Computed values

When ScAg<sub>5</sub>O<sub>9</sub> (space group P1, No. 1) (long dopant–dopant distance) is calculated with r2SCAN, the pair binding energy (negative = bound) is -0.156 eV.
We ran r2SCAN on In8BiAs9 (space group Cm) (middle pair) and found that its pair binding energy (negative = bound) is -0.059 eV.